Relaxed structures from a DFT study of an ordered monolayer of the carboxylic acid C19H38O2 (R-COOH → RCOO* + ½ H2, R = octadecyl) on bare Cu(110)

They can include metastable forms, forms that only their symmetry keeps from distorting, and reference structures, such as a clean host or a free molecule. Many lattices were held, and may come from another functional. Learned potentials proposed many of the starting structures, and made any amorphous part.

A slab (19 C, 12 Cu, 37 H and 2 O atoms), relaxed in rev-vdW-DF2 with the first 4 atoms held:
70
Lattice="-2.5175 3.5603 0 -2.5175 -3.5603 0 0 0 48" pbc="T T F"
Cu -1.259 -1.78 1
Cu -1.259 1.78 1
Cu -2.518 0 2.259
Cu 0 0 2.259
Cu -1.259 -1.78 3.54
Cu -1.26 1.781 3.538
Cu -0.001 -0.001 4.844
Cu -2.521 -0.004 4.856
Cu -3.778 1.771 6.105
Cu -1.263 1.762 6.103
Cu -2.52 -3.556 7.343
Cu -2.517 -0.007 7.377
O -2.409 3.149 9.217
O -2.664 -0.453 9.263
C -3.809 -0.678 9.775
H -1.263 1.091 10.826
C -3.879 -1.399 11.099
H -2.378 2.289 11.501
H -1.827 -1.108 11.695
C -2.832 -1.023 12.143
H -2.959 0.037 12.433
H -2.735 -2.959 13.105
C -2.946 -1.908 13.384
H -1.479 1.658 13.735
H -3.505 2.06 14.22
C -2.046 -1.493 14.545
H -2.267 -0.444 14.823
H -4.486 0.127 15.505
C -2.212 -2.386 15.773
H -3.279 -2.395 16.069
H -2.815 1.606 16.692
C -3.887 1.604 16.973
H -1.612 -0.908 17.232
H -3.828 -0.327 17.953
C -4.09 0.72 18.202
H -2.65 -2.855 18.462
H -2.21 1.172 19.177
C -3.29 1.169 19.424
H -1.028 -1.34 19.661
H -3.252 -0.747 20.432
C -3.527 0.301 20.658
H -4.612 0.283 20.885
H -1.679 0.776 21.684
C -2.767 0.772 21.897
H -3.035 1.825 22.111
H -2.748 -1.128 22.938
C -3.04 -0.078 23.137
H -4.131 -0.101 23.327
H -1.232 0.433 24.217
C -2.326 0.421 24.393
H -2.613 1.474 24.58
H -2.326 -1.462 25.465
C -2.633 -0.411 25.637
H -3.729 -0.441 25.792
H -0.863 0.134 26.762
C -1.962 0.114 26.906
H -2.264 1.168 27.066
H -1.973 -1.751 28.005
C -2.297 -0.702 28.154
H -3.398 -0.742 28.276
H -0.568 -0.113 29.317
C -1.669 -0.153 29.434
H -1.994 0.896 29.579
H -1.679 -2.012 30.535
C -2.017 -0.969 30.679
H -3.117 -1.022 30.778
H -0.315 -0.376 31.915
C -1.417 -0.408 31.967
H -1.767 0.622 32.153
H -1.694 -1.02 32.84

A slab (19 C, 12 Cu, 37 H and 2 O atoms), relaxed in rev-vdW-DF2 with the first 4 atoms held:
70
Lattice="-2.5175 3.5603 0 -2.5175 -3.5603 0 0 0 48" pbc="T T F"
Cu -1.259 -1.78 1
Cu -1.259 1.78 1
Cu -2.518 0 2.259
Cu 0 0 2.259
Cu -1.261 -1.779 3.54
Cu -1.261 1.781 3.538
Cu -2.52 0.004 4.847
Cu -0.004 0.005 4.854
Cu -3.782 -1.759 6.103
Cu -1.262 -1.769 6.106
Cu -2.521 -3.55 7.372
Cu -2.523 0.002 7.351
O -2.405 0.413 9.231
O -2.66 -3.113 9.26
C -1.283 0.678 9.779
H -3.786 -1.083 10.813
C -1.336 1.41 11.1
H -2.337 1.265 11.533
H -1.781 -2.394 11.626
C -2.765 -2.49 12.114
H -0.344 0.014 12.427
H -2.663 -0.536 13.037
C -2.849 -1.584 13.342
H -3.886 -1.598 13.732
H -3.375 1.615 14.114
C -1.902 -1.962 14.479
H -4.614 0.553 14.787
H -1.811 0.001 15.387
C -2.037 -1.04 15.69
H -3.095 -1.03 16.017
H -2.612 2.135 16.565
C -1.157 -1.43 16.876
H -3.895 1.086 17.17
H -1.101 0.529 17.797
C -1.337 -0.514 18.086
H -2.405 -0.507 18.379
H -1.937 2.645 19.002
C -3.006 2.648 19.292
H -3.241 1.605 19.578
H -2.956 -2.516 20.217
C -0.681 0.002 20.501
H -1.752 0.012 20.784
H -3.809 -0.41 21.433
C -2.363 3.158 21.714
H -2.605 2.115 21.996
H -2.315 -2.007 22.643
C -2.561 -3.05 22.924
H -1.116 0.52 23.2
H -3.177 0.091 23.868
C -4.251 0.102 24.141
H -1.981 2.619 24.42
H -1.688 -1.506 25.077
C -1.938 -2.549 25.352
H -3.013 -2.539 25.621
H -2.562 0.589 26.313
C -3.638 0.596 26.575
H -3.889 -0.448 26.844
H -1.075 -1.019 27.527
C -3.858 1.498 27.788
H -2.421 -2.042 28.034
H -1.99 1.058 28.79
C -3.072 1.068 29.026
H -3.333 0.022 29.279
H -0.514 -0.561 29.993
C -3.319 1.961 30.242
H -1.888 -1.566 30.449
H -1.486 1.49 31.332
C -2.576 1.508 31.498
H -2.881 0.491 31.795
H -2.775 2.18 32.348

A slab (19 C, 12 Cu, 37 H and 2 O atoms), relaxed in rev-vdW-DF2 with the first 4 atoms held:
70
Lattice="-2.5175 3.5603 0 -2.5175 -3.5603 0 0 0 48" pbc="T T F"
Cu -1.259 -1.78 1
Cu -1.259 1.78 1
Cu -2.518 0 2.259
Cu 0 0 2.259
Cu -1.262 -1.779 3.539
Cu -1.262 1.781 3.537
Cu -0.008 0.003 4.844
Cu -2.523 0.005 4.855
Cu -3.787 -1.759 6.101
Cu -1.273 -1.77 6.105
Cu -0.015 -0.001 7.341
Cu -2.536 0.01 7.375
O -2.651 -3.134 9.214
O -2.397 0.467 9.26
C -1.252 0.695 9.77
H -3.872 -1.077 10.825
C -1.191 1.421 11.092
H -2.678 -2.213 11.476
H -3.216 1.02 11.724
C -2.199 0.982 12.151
H -2.013 -0.072 12.426
H -2.364 2.9 13.143
C -2.104 1.855 13.401
H -3.566 -1.674 13.737
H -4.034 1.371 14.271
C -2.967 1.378 14.567
H -2.712 0.325 14.796
H -0.581 -0.298 15.636
C -2.784 2.218 15.83
H -1.703 2.273 16.066
H -2.096 -1.898 16.861
C -3.522 1.67 17.049
H -3.236 0.61 17.193
H -1.059 -0.075 18.239
C -3.222 2.44 18.334
H -2.122 2.507 18.457
H -2.405 -1.78 19.511
C -1.3 -1.764 19.584
H -3.503 0.734 19.621
C -0.876 -1.084 20.884
H -1.23 -0.034 20.896
H -2.287 2.532 20.911
C -1.361 -1.812 22.137
H -3.57 0.686 22.073
H -2.468 -1.82 22.164
C -3.331 2.342 23.434
H -2.226 2.391 23.364
H -1.155 -0.171 23.542
H -3.414 0.487 24.539
C -3.712 1.544 24.681
H -2.297 -2.027 24.795
H -1.972 2.109 25.829
C -3.071 2.074 25.963
H -0.87 -0.438 26.13
H -3.1 0.188 27.024
C -3.398 1.24 27.202
H -1.977 -2.339 27.356
H -1.62 1.772 28.311
C -2.716 1.748 28.472
H -3.016 2.799 28.653
H -2.721 -0.139 29.535
C -3.025 0.911 29.713
H -4.121 0.884 29.874
H -1.247 1.442 30.816
C -2.341 1.43 30.978
H -2.631 2.484 31.138
H -2.347 -0.436 32.115
C -2.664 0.614 32.229
H -3.748 0.611 32.434
H -2.157 1.023 33.118

A slab (38 C, 30 Cu, 74 H and 4 O atoms), relaxed in rev-vdW-DF2 with the first 10 atoms held:
146
Lattice="-7.5525 7.1206 0 -2.5175 -3.5603 0 0 0 48" pbc="T T F"
Cu -3.776 -1.78 1
Cu -1.259 -1.78 1
Cu -6.294 1.78 1
Cu -3.776 1.78 1
Cu -6.294 5.34 1
Cu -5.035 0 2.259
Cu -2.518 0 2.259
Cu 0 0 2.259
Cu -7.553 3.56 2.259
Cu -5.035 3.56 2.259
Cu -3.771 -1.789 3.538
Cu -6.298 1.795 3.545
Cu -3.775 1.783 3.533
Cu -8.81 5.335 3.542
Cu -6.293 5.341 3.547
Cu -5.034 0.005 4.792
Cu -2.513 -0.01 4.84
Cu -7.551 7.112 4.849
Cu -7.552 3.564 4.869
Cu -5.035 3.575 4.851
Cu -3.777 -1.786 6.09
Cu -6.293 1.798 6.112
Cu -3.777 1.786 6.088
Cu -8.809 5.33 6.119
Cu -6.289 5.349 6.132
Cu -5.034 0.004 7.251
Cu -2.562 0 7.341
Cu -0.013 -0.007 7.351
Cu -7.536 3.568 7.408
Cu -4.99 3.559 7.368
O -2.739 -3.294 9.246
O -2.493 0.241 9.265
O -7.307 3.518 9.341
O -5.036 3.554 9.307
C -1.35 0.376 9.826
C -6.166 3.54 9.909
H -4.1 -0.709 10.998
C -1.333 0.715 11.296
H -3.09 1.992 11.349
C -6.143 3.568 11.425
H -6.482 5.705 11.506
H -2.799 -2.818 11.621
C -4.538 -1.511 11.62
H -7.942 4.736 11.721
H -1.836 -0.101 11.845
H -6.621 2.639 11.792
H -5.091 3.557 11.751
C -6.873 4.794 11.996
H -4.564 0.965 12.949
C -4.362 -1.189 13.103
H -3.279 -1.181 13.344
H -6.064 0.125 13.365
C -6.709 4.906 13.516
C -4.974 0.134 13.557
H -9.511 3.486 13.582
H -2.271 1.549 13.711
H -5.629 4.926 13.762
H -0.91 -1 13.905
H -7.113 3.997 14.005
C -7.374 6.15 14.109
C -4.72 0.399 15.04
H -4.929 2.554 14.969
H -3.627 0.405 15.228
H -6.419 1.695 15.374
H -2.375 -2.2 15.58
H -5.117 -0.448 15.634
C -5.326 1.702 15.554
C -7.149 6.333 15.612
H -8.578 2.796 15.818
H -1.329 0.464 15.963
C -2.755 -3.068 16.154
H -7.543 5.457 16.161
C -5.06 1.934 17.041
H -5.283 4.088 16.996
H -3.966 1.946 17.22
H -6.767 3.214 17.391
C -2.51 -2.83 17.645
H -2.755 -0.679 17.576
H -5.449 1.075 17.622
C -5.674 3.227 17.574
H -8.971 4.315 17.836
H -4.232 -1.56 17.976
C -3.14 -1.536 18.163
H -0.38 -0.128 18.226
H -8.172 2.042 19.02
C -5.415 3.451 19.062
H -4.321 3.469 19.245
H -7.132 4.716 19.413
H -3.129 0.865 19.584
H -5.8 2.587 19.637
C -6.039 4.738 19.597
C -2.887 -1.287 19.651
H -1.795 -1.262 19.837
H -4.607 -0.014 19.986
H -3.273 -2.143 20.238
C -3.514 0.008 20.17
H -8.549 3.554 21.041
C -5.782 4.964 21.085
H -7.207 1.427 21.269
H -7.504 6.224 21.441
H -3.499 2.403 21.601
C -8.928 2.689 21.621
C -3.257 0.251 21.658
H -6.164 4.099 21.662
H -2.164 0.274 21.841
H -4.974 1.522 22.007
H -3.641 -0.608 22.242
C -3.881 1.544 22.185
C -8.666 2.917 23.108
H -8.925 5.068 23.068
H -7.572 2.944 23.287
H -2.839 -2.952 23.477
H -6.388 0.371 23.633
C -9.296 4.2 23.648
C -3.615 1.78 23.672
H -6.524 5.611 23.685
H -2.52 1.809 23.847
H -5.338 3.038 24.043
C -4.243 3.065 24.213
H -3.989 0.915 24.254
H -1.764 -0.548 25.105
C -9.023 4.426 25.135
H -7.928 4.467 25.302
H -3.21 -1.471 25.53
C -2.114 -1.423 25.688
H -6.768 1.877 25.687
C -3.967 3.289 25.7
H -9.382 3.552 25.711
H -5.389 -0.233 25.864
H -5.7 4.52 26.105
C -7.121 0.999 26.262
H -4.327 2.414 26.274
C -1.826 -1.191 27.171
H -2.179 0.964 27.151
H -8.283 5.993 27.319
H -3.591 0.001 27.639
C -2.493 0.071 27.717
C -6.831 1.216 27.748
H -2.16 -2.071 27.751
H -7.178 3.371 27.758
H -5.737 1.278 27.897
H -8.596 2.406 28.225
C -7.498 2.471 28.31
H -4.648 3.889 28.317
H -2.244 0.24 28.777
H -7.253 2.622 29.372

A slab (38 C, 30 Cu, 74 H and 4 O atoms), relaxed in rev-vdW-DF2 with the first 10 atoms held:
146
Lattice="2.5175 7.1206 0 -5.035 3.5603 0 0 0 48" pbc="T T F"
Cu -1.259 1.78 1
Cu -3.776 5.34 1
Cu -1.259 5.34 1
Cu 1.259 5.34 1
Cu -1.259 8.901 1
Cu 0 0 2.259
Cu -2.518 3.56 2.259
Cu 0 3.56 2.259
Cu -2.517 7.121 2.259
Cu 0 7.121 2.259
Cu -1.256 1.778 3.538
Cu -3.781 5.349 3.543
Cu -1.26 5.348 3.545
Cu 1.261 5.334 3.543
Cu -1.259 8.892 3.543
Cu -2.522 3.564 4.806
Cu 0.004 7.107 4.848
Cu 2.509 7.108 4.848
Cu 0.003 3.576 4.854
Cu -2.513 7.125 4.869
Cu -1.269 1.783 6.07
Cu -1.244 5.334 6.141
Cu -3.759 5.362 6.083
Cu -1.274 8.9 6.122
Cu 1.262 5.323 6.18
Cu -5.001 3.605 7.348
Cu -2.521 3.561 7.283
Cu 0.021 7.147 7.329
Cu -0.04 3.501 7.393
Cu -2.517 7.104 7.415
O -4.578 4.215 9.136
O -0.203 2.842 9.211
O -0.051 7.34 9.247
O -2.281 6.934 9.362
C 0.208 1.754 9.737
C -1.133 7.117 9.888
C 0.407 1.762 11.243
H -2.658 4.433 11.207
H 1.024 6.31 11.272
C -0.998 7.064 11.394
H 0.698 2.786 11.531
H -3.963 3.279 11.48
H -0.19 5.057 11.546
H -0.588 1.578 11.695
C -3.615 4.293 11.746
H -0.73 8.085 11.727
C 0.101 6.086 11.834
H -1.97 6.813 11.844
H -1.37 3.596 13.207
H -2.647 8.957 13.233
C -3.38 4.393 13.255
C 0.367 6.161 13.336
H -2.617 2.386 13.532
H -3.081 5.428 13.514
H 1.165 4.165 13.575
H 0.655 7.2 13.599
C -2.312 3.426 13.765
H -4.332 4.212 13.793
C 1.462 5.207 13.809
H -0.566 5.957 13.896
H -0.014 2.787 15.197
H -1.26 8.11 15.22
C -2.04 3.546 15.265
C 1.756 5.328 15.303
H -1.236 1.555 15.53
H -1.751 4.59 15.5
H 2.058 6.37 15.531
H -2.492 6.891 15.566
C -0.948 2.6 15.762
H -2.976 3.358 15.826
C -2.192 7.933 15.792
H 0.826 5.15 15.876
H -3.675 5.529 17.189
H 0.116 7.29 17.209
C -0.667 2.726 17.259
C -1.904 8.062 17.286
H 0.14 0.736 17.528
H -0.379 3.77 17.49
H -1.607 9.106 17.513
H -1.113 6.068 17.557
C 0.427 1.782 17.757
H -1.6 2.538 17.826
C -0.815 7.112 17.781
H -2.836 7.884 17.857
H -2.3 4.706 19.183
H 1.495 6.474 19.201
C -4.324 5.472 19.253
C -0.527 7.244 19.275
H 1.002 2.957 19.48
H -3.526 3.481 19.529
H 0.266 5.251 19.547
H -0.232 8.288 19.5
H -0.222 1.729 19.821
C -3.233 4.526 19.752
C 0.563 6.295 19.771
H -1.459 7.065 19.846
H -0.929 3.879 21.182
C -2.947 4.661 21.248
H -2.167 9.206 21.2
C 0.849 6.429 21.266
H -2.165 2.664 21.532
H -2.648 5.704 21.471
H 1.147 7.473 21.49
H -3.404 7.993 21.555
C -1.863 3.708 21.751
H -3.882 4.487 21.817
C 1.934 5.477 21.77
H -0.085 6.254 21.835
H 0.431 3.044 23.199
C -1.58 3.848 23.247
H -0.811 8.375 23.223
C -2.819 9.185 23.265
H -1.269 4.89 23.463
H -2.506 10.227 23.476
H -0.82 1.846 23.556
H -2.065 7.181 23.581
C -0.509 2.889 23.765
H -2.519 3.69 23.813
H 1.276 5.471 23.832
C -1.752 8.224 23.787
H -3.276 5.761 25.236
C -0.235 3.047 25.261
H 0.509 7.53 25.263
C -1.48 8.385 25.283
H 0.09 4.087 25.463
H -1.15 9.424 25.483
H -4.551 4.598 25.617
H -0.773 6.373 25.639
H -1.181 2.911 25.82
C -4.219 5.638 25.803
C -0.436 7.412 25.827
H -2.428 8.257 25.841
H -1.957 4.912 27.289
C -3.94 5.82 27.296
H 1.824 6.682 27.318
C -0.16 7.59 27.321
H -3.589 6.854 27.475
H 0.192 8.623 27.502
H -3.266 3.79 27.724
H 0.513 5.558 27.74
C -2.91 4.828 27.836
H 0.148 2.159 27.859
C 0.867 6.595 27.86
H -1.108 7.489 27.882
H -2.701 4.996 28.904
H 1.071 6.757 28.93

A slab (38 C, 30 Cu, 74 H and 4 O atoms), relaxed in rev-vdW-DF2 with the first 10 atoms held:
146
Lattice="-7.5525 7.1206 0 -2.5175 -3.5603 0 0 0 48" pbc="T T F"
Cu -3.776 -1.78 1
Cu -1.259 -1.78 1
Cu -6.294 1.78 1
Cu -3.776 1.78 1
Cu -6.294 5.34 1
Cu -5.035 0 2.259
Cu -2.518 0 2.259
Cu 0 0 2.259
Cu -7.553 3.56 2.259
Cu -5.035 3.56 2.259
Cu -3.767 -1.785 3.53
Cu -6.3 1.788 3.543
Cu -3.781 1.777 3.519
Cu -8.803 5.337 3.551
Cu -6.297 5.348 3.555
Cu -5.051 -0.017 4.803
Cu -2.5 0.001 4.826
Cu -5.05 3.57 4.833
Cu -10.046 3.561 4.861
Cu -7.556 3.576 4.879
Cu -3.821 1.735 6.018
Cu -3.75 -1.766 6.07
Cu -1.242 -1.723 6.134
Cu -6.304 1.784 6.127
Cu -6.28 5.351 6.16
Cu -5.061 -0.094 7.292
Cu -5.029 3.54 7.342
Cu -2.509 -3.505 7.374
Cu -2.541 0.09 7.359
Cu -7.52 3.559 7.417
O -3.684 2.931 8.888
O -3.126 0.74 9.135
O -2.34 -2.818 9.196
O -7.634 4.139 9.292
C -3.775 1.776 9.475
C -8.762 4.542 9.744
H -5.746 1.416 10.053
H -1.071 -0.655 10.516
C -4.795 1.64 10.579
H -5.196 3.746 10.876
C -1.194 -1.666 10.953
H -3.335 -1.648 11.183
H -4.553 0.733 11.156
C -5.004 2.848 11.487
H -7.828 5.257 11.53
C -2.443 -1.689 11.833
H -7.107 2.538 11.828
H -4.084 3.041 12.07
H -2.503 0.427 12.266
H -2.495 -2.647 12.381
C -6.182 2.613 12.432
C -2.479 -0.525 12.829
H -6.066 1.635 12.938
H -6.433 4.687 13.002
H -4.603 -0.679 13.215
H -1.539 -0.504 13.415
C -6.352 3.698 13.491
C -3.663 -0.585 13.794
H -8.472 3.376 13.75
H -3.891 1.544 14.134
H -5.438 3.75 14.115
H -3.592 -1.511 14.397
C -7.567 3.463 14.385
C -3.77 0.621 14.733
H -7.462 2.486 14.895
H -7.918 5.529 14.91
H -5.872 0.382 15.185
H -2.816 0.744 15.282
C -7.792 4.557 15.423
H -2.345 -2.978 15.69
C -4.919 0.507 15.737
H -6.884 4.664 16.049
H -5.183 2.628 16.107
H -4.793 -0.42 16.328
C -9 4.297 16.321
C -5.048 1.698 16.691
H -1.893 -0.756 16.761
H -8.852 3.347 16.87
H -7.148 1.415 17.125
H -4.099 1.829 17.247
C -1.721 -1.699 17.315
H -3.814 -2.157 17.616
C -6.202 1.552 17.686
H -8.369 5.596 17.931
H -6.492 3.666 18.064
C -2.912 -1.97 18.232
H -6.063 0.622 18.27
H -3.358 0.104 18.643
C -6.356 2.734 18.646
H -2.736 -2.906 18.796
H -8.458 2.426 19.051
C -3.194 -0.833 19.21
H -5.415 2.872 19.214
H -2.781 2.315 19.507
C -7.521 2.575 19.624
H -2.293 -0.654 19.829
H -7.836 4.686 19.991
C -4.392 -1.085 20.125
H -7.381 1.647 20.212
H -4.789 0.997 20.551
C -7.699 3.757 20.578
H -1.72 1.531 20.682
H -9.808 3.45 20.96
C -4.643 0.054 21.112
H -6.767 3.905 21.159
H -4.236 3.244 21.424
C -8.876 3.593 21.542
H -3.733 0.207 21.726
H -1.625 -1.415 21.918
C -5.839 -0.174 22.034
H -8.743 2.663 22.128
H -6.192 1.916 22.466
C -9.057 4.772 22.501
H -3.183 2.439 22.59
H -1.105 0.943 22.858
C -6.061 0.969 23.024
H -8.131 4.906 23.092
H -5.659 4.2 23.341
C -2.693 -2.507 23.451
H -5.146 1.103 23.633
H -2.949 -0.396 23.861
H -2.586 -3.451 24.018
C -4.742 4.321 23.951
C -2.854 -1.342 24.429
H -7.567 2.855 24.397
H -4.621 3.367 24.499
H -2.46 1.973 24.772
C -7.463 1.901 24.949
H -1.929 -1.238 25.029
H -7.063 5.15 25.233
C -4.051 -1.486 25.371
H -6.552 2.009 25.57
H -4.287 0.624 25.767
H -1.439 1.132 25.943
C -6.158 5.269 25.859
C -4.202 -0.316 26.343
H -9.019 3.815 26.324
H -6.051 4.318 26.412
H -3.826 3.034 26.718
C -8.886 2.854 26.849
H -3.275 -0.219 26.939
C -5.4 -0.446 27.283
H -8.018 2.962 27.521
H -7.259 6.247 27.475
H -2.799 2.215 27.915
H -5.484 0.426 27.951

A slab (30 Cu atoms), relaxed in rev-vdW-DF2 with the first 10 atoms held:
30
Lattice="-7.5525 7.1206 0 -2.5175 -3.5603 0 0 0 48" pbc="T T F"
Cu -3.776 -1.78 1
Cu -1.259 -1.78 1
Cu -6.294 1.78 1
Cu -3.776 1.78 1
Cu -6.294 5.34 1
Cu -5.035 0 2.259
Cu -2.518 0 2.259
Cu 0 0 2.259
Cu -7.553 3.56 2.259
Cu -5.035 3.56 2.259
Cu -3.775 -1.779 3.571
Cu -1.258 -1.78 3.571
Cu -6.293 1.78 3.57
Cu -3.775 1.781 3.57
Cu -6.294 5.339 3.571
Cu -5.033 0.002 4.834
Cu -2.516 0.002 4.835
Cu 0.001 -0.001 4.836
Cu -7.553 3.558 4.836
Cu -5.035 3.56 4.835
Cu -3.774 -1.778 6.175
Cu -1.258 -1.781 6.178
Cu -6.293 1.779 6.175
Cu -3.774 1.782 6.174
Cu -6.295 5.337 6.176
Cu -5.033 0.002 7.359
Cu -2.515 0.003 7.359
Cu 0 -0.001 7.359
Cu -7.553 3.557 7.361
Cu -5.034 3.56 7.36

A slab (19 C, 18 Cu, 37 H and 2 O atoms), relaxed in rev-vdW-DF2 with the first 6 atoms held:
76
Lattice="-5.035 3.5603 0 -2.5175 -3.5603 0 0 0 48" pbc="T T F"
Cu -3.776 -1.78 1
Cu -1.259 -1.78 1
Cu -3.776 1.78 1
Cu -5.035 0 2.259
Cu -2.518 0 2.259
Cu 0 0 2.259
Cu -3.776 -1.776 3.542
Cu -6.291 1.778 3.54
Cu -3.773 1.775 3.544
Cu -7.548 -0.001 4.805
Cu -5.028 -0.002 4.846
Cu -2.514 -0.001 4.845
Cu -3.772 -1.774 6.115
Cu -6.285 1.781 6.104
Cu -3.765 1.775 6.112
Cu -7.544 0.004 7.276
Cu -5.052 0.002 7.371
Cu -2.485 -0.025 7.372
O -4.904 0.27 9.291
O -2.634 0.285 9.278
C -3.766 0.453 9.845
H -4.511 2.904 10.797
C -3.757 0.931 11.281
H -5.756 1.778 11.361
H -2.723 1.208 11.536
C -4.714 2.103 11.533
H -4.035 0.076 11.927
H -2.889 -2.528 12.515
C -4.547 2.656 12.949
H -6.022 -0.556 13.083
H -1.511 -0.127 13.217
C -0.469 0.238 13.283
H -4.688 1.837 13.684
H -3.639 -0.797 14.259
C -2.745 -2.724 14.67
H -1.704 -2.352 14.733
H -4.751 -1.968 14.98
C -3.71 -1.594 15.026
H -0.309 0.034 15.431
H -4.36 0.935 15.993
C -3.451 -0.986 16.405
H -2.412 -0.607 16.45
H -5.459 -0.241 16.725
C -4.42 0.14 16.764
H -3.515 -1.783 17.173
H -5.073 2.67 17.724
C -4.156 0.754 18.139
H -3.118 1.137 18.178
H -6.165 1.494 18.465
C -5.127 1.879 18.499
H -4.214 -0.04 18.91
H -3.252 -2.702 19.452
H -6.338 -0.678 19.904
C -4.86 2.5 19.87
H -1.833 -0.316 20.187
C -0.794 0.067 20.226
H -4.917 1.71 20.645
H -3.95 -0.951 21.196
C -3.048 -2.878 21.599
H -2.009 -2.496 21.639
H -2.539 1.429 21.908
C -4.017 -1.752 21.959
H -0.59 -0.111 22.371
H -4.633 0.793 22.96
C -3.763 -1.153 23.343
H -2.722 -0.78 23.395
H -5.768 -0.385 23.629
C -4.725 -0.021 23.707
H -3.837 -1.954 24.105
H -5.347 2.524 24.732
C -4.492 0.551 25.106
H -3.445 0.901 25.184
H -6.496 1.356 25.422
C -5.446 1.693 25.452
H -4.598 -0.261 25.85
H -5.251 2.097 26.457

A slab (19 C, 18 Cu, 37 H and 2 O atoms), relaxed in rev-vdW-DF2 with the first 6 atoms held:
76
Lattice="-5.035 3.5603 0 -2.5175 -3.5603 0 0 0 48" pbc="T T F"
Cu -3.776 -1.78 1
Cu -1.259 -1.78 1
Cu -3.776 1.78 1
Cu -5.035 0 2.259
Cu -2.518 0 2.259
Cu 0 0 2.259
Cu -3.775 -1.779 3.533
Cu -3.778 1.778 3.546
Cu -1.264 -1.78 3.554
Cu -5.043 -0.003 4.841
Cu -2.515 0.011 4.827
Cu -5.039 3.55 4.841
Cu -3.747 -1.75 6.054
Cu -3.812 1.774 6.127
Cu -6.287 1.744 6.162
Cu -2.497 0.052 7.31
Cu -2.527 -3.553 7.375
Cu -5.044 -0.076 7.399
O -1.504 0.526 8.998
O -4.587 -0.828 9.165
C -4.063 -1.894 9.61
H -6.425 1.457 10.363
C -3.45 -1.828 10.992
H -7.172 -0.007 11.027
C -2.07 -2.472 11.154
H -3.405 -0.766 11.274
H -4.165 -2.315 11.686
H -4.447 1.206 12.054
C -1.507 -2.116 12.532
H -1.469 -1.013 12.628
H -5.193 -0.229 12.776
C -5.16 0.876 12.836
H -2.216 -2.457 13.314
H -2.535 1.055 13.813
C -4.649 1.298 14.215
H -4.615 2.404 14.269
H -3.304 -0.373 14.519
C -3.275 0.733 14.573
H -5.382 0.982 14.984
H -3.19 -2.61 15.561
H -5.29 -1.292 16.014
C -2.79 1.162 15.958
H -1.423 -0.492 16.258
C -1.409 0.614 16.319
H -3.525 0.832 16.719
H -6.367 0.84 17.306
C -3.449 -2.519 17.707
H -3.443 -1.413 17.769
H -4.589 2.958 18.013
C -7.099 0.504 18.068
H -1.665 0.7 18.465
H -4.502 0.742 19.047
H -1.581 -1.513 19.508
C -6.619 0.941 19.452
H -5.238 -0.698 19.764
C -5.232 0.409 19.813
H -2.315 -2.957 20.215
H -2.632 0.655 20.788
C -4.749 0.855 21.193
H -4.745 1.961 21.241
H -3.367 -0.782 21.51
C -3.361 0.325 21.555
H -5.479 0.522 21.958
H -3.274 -2.949 22.546
C -2.88 0.775 22.934
H -2.882 1.881 22.979
H -1.48 -0.85 23.227
C -1.49 0.255 23.298
H -3.608 0.44 23.7
H -6.432 0.536 24.319
C -1.026 0.677 24.693
H -3.566 -1.779 24.763
C -7.181 0.166 25.041
H -4.626 2.624 25.016
H -1.753 0.31 25.442
H -6.866 0.491 26.045

A slab (19 C, 18 Cu, 37 H and 2 O atoms), relaxed in rev-vdW-DF2 with the first 6 atoms held:
76
Lattice="-5.035 3.5603 0 -2.5175 -3.5603 0 0 0 48" pbc="T T F"
Cu -3.776 -1.78 1
Cu -1.259 -1.78 1
Cu -3.776 1.78 1
Cu -5.035 0 2.259
Cu -2.518 0 2.259
Cu 0 0 2.259
Cu -3.78 -1.779 3.544
Cu -3.783 1.778 3.532
Cu -6.293 1.779 3.554
Cu -2.526 -3.551 4.842
Cu -5.05 -0.014 4.828
Cu -2.521 0.001 4.839
Cu -3.759 -1.776 6.125
Cu -3.825 1.748 6.05
Cu -1.286 -1.748 6.161
Cu -5.077 -0.056 7.312
Cu -0.015 -0.009 7.381
Cu -2.531 0.075 7.391
O -6.117 -0.532 8.987
O -3.026 0.825 9.151
C -3.573 1.881 9.591
H -1.244 -1.482 10.312
H -0.495 -0.021 10.981
C -4.222 1.794 10.954
C -5.601 2.444 11.106
H -4.279 0.727 11.215
H -3.519 2.262 11.672
H -3.23 -1.218 12.021
C -1.132 -1.474 12.483
H -6.216 0.983 12.572
H -2.465 0.21 12.739
C -2.508 -0.894 12.798
H -5.452 2.415 13.265
H -5.123 -1.06 13.79
H -3.047 -2.421 14.234
C -3.009 -1.315 14.18
C -4.379 -0.746 14.55
H -4.346 0.36 14.504
H -2.268 -1.002 14.944
H -4.46 2.592 15.532
C -4.862 -1.185 15.932
H -2.362 1.268 15.981
H -6.227 0.467 16.244
C -6.243 -0.64 16.295
H -4.127 -0.859 16.695
H -1.293 -0.884 17.271
H -4.217 1.377 17.733
C -4.21 2.483 17.678
H -3.074 -2.996 17.972
C -0.563 -0.542 18.033
H -5.999 -0.741 18.442
H -3.163 -0.786 19.01
C -1.045 -0.972 19.419
H -6.081 1.482 19.481
H -2.433 0.663 19.712
C -2.435 -0.443 19.772
H -5.352 2.933 20.18
H -5.035 -0.692 20.756
H -2.917 -1.981 21.217
C -2.915 -0.876 21.157
C -4.304 -0.345 21.514
H -4.304 0.76 21.451
H -2.186 -0.533 21.918
H -4.385 2.931 22.517
C -4.777 -0.775 22.903
H -4.768 -1.88 22.968
H -6.186 0.846 23.178
C -6.17 -0.258 23.262
H -4.05 -0.421 23.661
H -1.224 -0.546 24.293
H -4.081 1.792 24.748
C -4.111 2.894 24.663
H -3.037 -2.617 24.962
C -0.476 -0.158 25.006
H -5.902 -0.284 25.405
H -0.786 -0.467 26.016
